Simulation summary

Q: What does r2SCAN+rVV10 give for trichloro(cyclopentadienyl)hafnium adsorbed on a full inhibitor layer of aniline (bound by aniline → C6H6N* + ½ H2; 2.7 per nm²), less one molecule per cell, on clean (110) surface of tungsten (lateral cell area: 1.48 nm²)?
A: The shortest distance from the molecule's Cl to the surface's W is 2.57 Å, the shortest distance from the molecule's Hf to the surface's W is 2.98 Å, the height of the precursor's Hf above the undisturbed layer's top heavy atom is 0.4 Å and the net Bader charge of the adsorbed molecule is -0.59 e.